MoSSe (space group P-3m1), +4.5% uniaxial strain along [0001], other dimensions held / PBE+D3(BJ) / nearest-neighbor distance averaged over all atoms: 2.448 Å / shortest Mo–X distance (X in the first shell): 2.408 Å / maximum first-shell Mo–neighbour separation r_max: 2.527 Å
InAg2Au2 (space group P3m1) / WC / calculated bandgap: 0.0 eV